wurtzite GaN with Gd on 4.17% of the cation sites, stress-free, one quasi-random Ga46Gd2N48 cell, lowest unconstrained path found for polarization reversal in 48 formula units
functional: r²SCAN
remark: not checked against measurements
energy barrier for polarization reversal: 104.7 meV per formula unit

Mn + Br system (two neutral atoms in free space), putative electronic ground state
functional: scalar-relativistic r²SCAN
highest occupied molecular orbital (HOMO) energy at r = 0.6 Å: -4.37 eV
highest occupied molecular orbital (HOMO) energy at r = 0.7 Å: -4.48 eV
highest occupied molecular orbital (HOMO) energy at r = 0.8 Å: -4.81 eV
highest occupied molecular orbital (HOMO) energy at r = 0.9 Å: -4.56 eV
highest occupied molecular orbital (HOMO) energy at r = 1 Å: -4.64 eV
highest occupied molecular orbital (HOMO) energy at r = 1.1 Å: -4.92 eV

MeSH adsorbed on bare NiSi(010), in the setting Pnma, whose b is the shortest axis, coverage 0.89 per nm², intact
functional: r²SCAN+rVV10
remark: the thin slab distorts; the surface is metastable, as it has a lower form; at best metastable, as a reacted form is lower in r2SCAN+rVV10
net Bader charge of the adsorbate: 0.08 e
Δφ upon adsorption: -0.83 eV

gas-phase reaction Ni(CO)3(NCMe) → Ni(CO)3 + MeCN, NCMe: acetonitrile
functional: a collision-limit estimate on ωB97M-V//PBE0-D3(BJ)
remark: not checked against measurements; unsure, as CCSD(T) disagrees
log10 of an upper bound on the high-pressure rate constant in s⁻¹ at 200 °C: 11.9
log10 of an upper bound on the high-pressure rate constant in s⁻¹ at 300 °C: 12.8

WOI2 adsorbed on W(110)
functional: rev-vdW-DF2
remark: some starts fell apart, so it may be short-lived
nearest-neighbour distance from adsorbate W to surface W: 2.54 Å
smallest bond length between I of the adsorbate and W of the surface: 2.89 Å
smallest bond length between O of the adsorbate and W of the surface: 2.03 Å
maximum W-I bond length within the adsorbate: 3.36 Å
d(W–O) in the adsorbate: 1.84 Å

CoAl (cobalt monoaluminide) (No. 221), freestanding 1.2 nm (110) film, 6 atomic planes, ordered array of 8.9 Cl adatoms per nm² on the upper surface
functional: GGA-PBEsol
remark: not checked against measurements; the adsorbed atoms are so close that they probably repel and overlap
adsorption energy per Cl atom relative to ½ Cl<sub>2</sub> (negative = bound, no ZPE): -1.83 eV

Si-terminated ZrSi<sub>2</sub>(021) surface with one Si atom at 5.6 Å depth replaced by B, axes c < a < b
functional: r²SCAN+rVV10 on rescaled rev-vdW-DF2 geometries
remark: the same calculation in rev-vdW-DF2 missed its lab check on pure metals
reaction energy of B-for-Si substitution by BH<sub>3</sub> gas, with 3/2 H<sub>2</sub>(g) and solid Si as by-products: -0.48 eV

RhCl(CO) on Cl-precovered Rh(111) (3.0 Cl/nm²), surface cell area 1.01 nm²
functional: r²SCAN+rVV10//rev-vdW-DF2
remark: the same calculation in rev-vdW-DF2 missed its lab check on clean surfaces; the slab's lower magnetic state isn't used
energy of formation from Rh(s), CH<sub>4</sub>(g), H<sub>2</sub>O(g), HCl(g) and H<sub>2</sub>(g): 0.40 eV
change in E<sub>ads</sub> with respect to the pristine surface (positive = less strongly bound): 0.03 eV

Y<sub>2</sub>Rh<sub>3</sub>Ge (No. 166)
functional: r²SCAN
remark: not checked against measurements
S<sub>F</sub>,open/S<sub>F</sub>,total: 77 %
fraction of the total Fermi surface area in closed electron pockets: 12 %
contribution of closed hole sheets to the total Fermi surface area: 10 %

gas-phase reaction CdEt2 → CdHEt + C2H4
functional: r²SCAN-D4//PBE0-D3(BJ)
remark: not checked against measurements
H<sub>TS</sub> − H<sub>reactants</sub> at 298 K, single step: 196.7 kJ/mol

TiO<sub>2</sub> (anatase, 16 f.u.) with Ti partially replaced by 1 La and 1 Ta, energetically preferred among sampled configurations, mechanically free, C2 structure
functional: GGA-PBEsol
remark: not checked against measurements
lowest Γ-point optical phonon frequency (48-atom cell, no LO-TO splitting): 56 cm⁻¹
highest optic-mode wavenumber at the Brillouin-zone centre (cell of 48 atoms, LO–TO splitting omitted): 897 cm⁻¹

Ta<sub>4</sub>N<sub>5</sub> (No. 87), interstitial Si atom
functional: PBEsol on r²SCAN geometries
remark: not checked against measurements
heat of solution of Si from bulk silicon: 2.08 eV

the gas-phase dissociative ionization e⁻ + Ru(O)H2 → RuH2⁺ (rearranged) + O + 2 e⁻
functional: CCSD(T)//ωB97X-D3(BJ)
remark: not checked against measurements; a large triples correction
0 K thermochemical limit for the reaction: 12.56 eV

trimethylsilyl-passivated SiO<sub>2</sub> (101) surface (α-cristobalite model) with 2.4 ≡Si-O-SiMe3 and 2.4 OH per nm², etch step (*O)Si(CH3)3 + HF(g) → *OH + SiF(CH3)3(g) (HF breaking the last Si-O back bond), 1.63 nm² surface cell
functional: transition-state theory on ωB97M-V//r²SCAN+rVV10
remark: r2SCAN+rVV10 missed its lab check on barriers
log10 of the rate per vacant site in s⁻¹ for barrier crossing from the gas phase, 1 Torr and 25 °C: -11.9
log10 of the rate per vacant site in s⁻¹ for barrier crossing from the gas phase, 1 Torr and 250 °C: -5.8
log10 of the rate per vacant site in s⁻¹ for barrier crossing from the gas phase, 1 Torr and 600 °C: -2.6
log10 of the unimolecular rate constant in s⁻¹ at 25 °C, adsorbed state to transition state: -9.6
log10 of the unimolecular rate constant in s⁻¹ at 250 °C, adsorbed state to transition state: -0.1
log10 of the unimolecular rate constant in s⁻¹ at 600 °C, adsorbed state to transition state: 5.0

gas-phase DEA reaction BH<sub>2</sub>(PH<sub>3</sub>) + e⁻ → BH(PH<sub>3</sub>)⁻ + H
functional: r²SCAN-D4//ωB97X-D3(BJ)
remark: not checked against measurements
0 K thermochemical limit for the reaction: 3.65 eV

W5Si3 (I4/mcm)
functional: rev-vdW-DF2
ΔE<sub>f</sub>: -0.14 eV/atom
observed: formation enthalpy = -170 kJ/mol, or -0.22 eV/atom

rutile MgF2 (P42/mnm), Sn on Mg's site, with the pure elements as reservoirs
functional: HSE
remark: not checked against measurements
formation energy for E<sub>F</sub> in the middle of the band gap: 6.06 eV
ground-state defect charge for E<sub>F</sub> − E<sub>V</sub> = E<sub>g</sub>/2: 0.00 e
formation energy at the VBM for charge state +2: -2.92 eV
formation energy at the VBM for charge state +1: 1.56 eV
formation energy at the VBM for charge state 0: 6.06 eV
formation energy at the VBM for charge state -1: 15.16 eV

(100)-oriented Si<sub>0.5</sub>Ge<sub>0.5</sub> with a 2×1 surface whose dimer atoms each carry one H, etch step (*Ge)(*GeH)(*Si)SiH + F2(g) → (*GeH)(*Si)SiHF + *GeF (F2 breaking the Si-Ge back bond), initial coordination shell of Si: H at 1.49 Å, Si at 2.36 Å, two Ge at 2.40 and 2.45 Å, rupture of the 2.40 Å bond, supercell area 1.22 nm²
functional: r²SCAN+rVV10
remark: one random arrangement of the alloy
post-reaction outward dipole of the simulation cell minus that of the pre-reaction surface (any gas-phase product excluded): -0.21 e Å

hydroxylated α-Al<sub>2</sub>O<sub>3</sub>(0001) termination with 15.3 μ-OH/nm², O atom (in a molecule with no bond to the surface; bonded to H and C; donating an H bond to O) of intact adsorbed acetic acid, θ = 0.73 nm⁻²
functional: r²SCAN ΔSCF on r²SCAN+rVV10 geometries
remark: not checked against measurements
O 1s binding energy shift relative to O bonded to H and C in gas-phase AcOH: -2.55 eV
initial-state part of the O 1s shift (relative to O bonded to H and C in gaseous AcOH): -1.09 eV
final-state (screening) part of the O 1s shift (relative to O bonded to H and C in gaseous AcOH): -1.46 eV

CH<sub>3</sub>NHC(ads) → CH<sub>2</sub>NHC(ads) + H(ads) on the Ir(111) surface
functional: harmonic transition-state theory on RPBE//rev-vdW-DF2
log10(k<sub>f</sub>/s⁻¹) at 200 °C: 0.1
log10(k<sub>f</sub>/s⁻¹) at 300 °C: 2.0
log10(k<sub>f</sub>/s⁻¹) at 400 °C: 3.4
log10 k<sub>b</sub> (s⁻¹ per site, unit coverages) at 300 °C: 9.5

a-In–Ga–Zn–O with cation ratio In:Ga:Zn = 2:1:2, O atom (bonded to 2 In, 1 Ga and 1 Zn; 3.12 Å from the defect) at interstitial H (charge +1; as a hydroxyl; nearest metals In at 2.5 Å, Ga at 2.7 Å, In at 2.7 Å, In at 2.9 Å and Ga at 2.9 Å)
functional: HSE06 on r²SCAN geometries
remark: such values missed their lab check; a learned potential made the glass
¹⁷O quadrupole coupling C_Q (eQV_zz/h): 1.07 MHz

(2×2)-O_hcp/Ru(0001) at θ_O = 0.25, surface Ru atom (bonded to H and 9 Ru, and to Si of the adsorbate; 1.1 Å below the adsorbate-free surface's top heavy atom; one of 4 alike) beside reacted Si2H6 (split into 2 × SiH2 (on O and Ru) and 2 × H (on Ru)), θ = 0.99 nm⁻²
functional: RPBE ΔSCF on r²SCAN+rVV10 geometries
remark: its lab check passed, but had no case like this; other products may be lower
Ru 3d5/2 core-level binding energy (CLBE, Fermi-level reference, aligned to one measured peak): 279.75 eV
Ru 3d5/2 BE shift from the substrate signal: -0.24 eV

the gas-phase ligand exchange Cu(Me-amd) + Si2H6 → CuH + CH3NC(CH3)N(CH3)SiH2SiH3, Me-amd: N,N'-dimethylacetamidinate
functional: transition-state theory with Eckart tunneling on PW6B95-D3(BJ)//ωB97X-D3(BJ)
remark: not checked against measurements; overstated, as the saddle lies below the reactants; the pair may be trapped as a complex
decadic logarithm of the reaction rate constant in cm³ per molecule per second at 100 °C in the high-pressure limit: -9.6
decadic logarithm of the reaction rate constant in cm³ per molecule per second at 200 °C in the high-pressure limit: -9.8
decadic logarithm of the reaction rate constant in cm³ per molecule per second at 300 °C in the high-pressure limit: -10.2
decadic logarithm of the reaction rate constant in cm³ per molecule per second at 400 °C in the high-pressure limit: -10.9

the gas-phase dissociative electron attachment e⁻ + SeMe(CF3) → Se(CF3) + CH3⁻
functional: PBE0-D3(BJ)//ωB97X-D3(BJ)
remark: not checked against measurements
0 K thermochemical limit for the reaction: 2.87 eV

zinc-blende GaAs (F-43m), Ni on Ga's site
functional: HSE
remark: spin-orbit coupling matters here, and is left out; may be too deep; less sure for a partly filled d or f shell; a charge may not be stable; this method missed its lab check
(1-/2-) CTL above the VBM: 1.26 eV
(1-/2-) CTL below the CBM: 0.09 eV
observed: GaAs (F-43m): defect level above the valence band = 0.35 eV (single crystal, for Ni, acceptor, Ni3+/Ni2+, Ga site, Hall effect vs temperature), defect level below the conduction band = 0.4 eV (for Ni, 0 K, second acceptor level, substitutional, DLTS)

Si (Fd-3m) with Tl on 1.56% of the Si sites (7.7×10²⁰ cm⁻³), periodic array of neutral dopants, at the undoped r2SCAN lattice
functional: r²SCAN
remark: not checked against measurements
calculated ΔE<sub>g</sub> from dopant-induced strain only: 0.016 eV

wz-AlN:Zn,V with 8.33% Zn and 4.17% V as percentages of all cation sites, zero external stress, random alloy modelled by one Al<sub>42</sub>Zn<sub>4</sub>V<sub>2</sub>N<sub>48</sub> SQS
functional: HSE
remark: this method missed its lab check
calculated band gap (counting any defect levels): 2.89 eV

Ti(CH3)I3* + H* → TiI3* + CH4* on Al-terminated Al3Ti(110)
functional: RPBE//rev-vdW-DF2
remark: a lower path, on which other bonds change too, may exist
E<sub>act</sub> vs. separately adsorbed reactants: 1.08 eV

gas-phase silylation Nb((CH3)3CN)(N(CH3)2)3 + Si2H6 → Nb((CH3)3CN)(N(CH3)2)2(SiH3) + SiH3N(CH3)2
functional: transition-state theory with Eckart tunneling on r²SCAN-D4//ωB97X-D3(BJ)
remark: not checked against measurements
decadic logarithm of the reaction rate constant in cm³ per molecule per second at 100 °C in the high-pressure limit: -23.9
decadic logarithm of the reaction rate constant in cm³ per molecule per second at 200 °C in the high-pressure limit: -22.2
decadic logarithm of the reaction rate constant in cm³ per molecule per second at 300 °C in the high-pressure limit: -21.1
decadic logarithm of the reaction rate constant in cm³ per molecule per second at 400 °C in the high-pressure limit: -20.3

Si dangling bond with back-bonds to two Si and one O near the interface between SiO<sub>2</sub> and Si<sub>0.75</sub>Ge<sub>0.25</sub>(001) pseudomorphic to Si, 0.7 Å into the Si0.75Ge0.25 from interface 2, total charge 0, reaction: Si-H + HF → Si-F + H2
functional: HISS
remark: one path at one site in one model; an end point may not be fully relaxed; the products have a lower arrangement; not checked against measurements
E<sub>final</sub> − [E(isolated neutral passivated site) + E(HF, gas)]: -0.02 eV

amorphous indium zinc oxide with an atomic In:Zn ratio of 1:3, O atom (bonded to 1 In and 3 Zn; 3.63 Å from the defect) at an O vacancy (charge +2; the missing O was bonded to 1 In and 4 Zn; nearest metals Zn at 2.0 Å, Zn at 2.0 Å, In at 2.3 Å, Zn at 2.8 Å and Zn at 2.9 Å)
functional: r²SCAN
remark: not checked against measurements; a learned potential made the glass; without the cell's charged background, about 0.2 eV higher per unit of positive charge; with the core hole its sign may differ
initial-state O 1s core-level binding energy shift relative to the O average in the defect-free film: -0.16 eV
O 1s binding energy shift without final-state effects, relative to the same atom in the absence of the defect: -0.09 eV

amorphous gallium zinc oxide with an atomic Ga:Zn ratio of 2:1, Ga atom (neighbours O at 1.82, 1.82, 1.89 and 2.02 Å; nearest metal Zn at 2.84 Å; 4.64 Å from the defect) at an O vacancy holding one H (charge 0; as H on metal; the missing O was bonded to 2 Ga and 1 Zn; nearest metals Ga at 1.8 Å, Ga at 2.1 Å, Zn at 2.4 Å, Ga at 3.6 Å and Ga at 3.6 Å)
functional: HSE06 on r²SCAN geometries
remark: a learned potential made the glass; it may ionize in a larger cell; this form is never the stable one in HSE06
s-like net spin within the atom's PAW radius: 0.009 electrons
p-projected spin density integrated over the atomic PAW sphere: 0.005 electrons
l = 2 spin population in the atom's PAW augmentation sphere: 0.000 electrons